* AgMn3N in C222, #21, point defect Mg_Mn (site 2 of 2), 1 out of 18: PBEsol lattice constant a 5.491 Å, length of lattice vector b 5.490 Å, lattice parameter c 3.877 Å, mean distance between the dopant and its 2 nearest neighbours 2.014 Å, ΔV/V (per-atom volumes) 1.247 %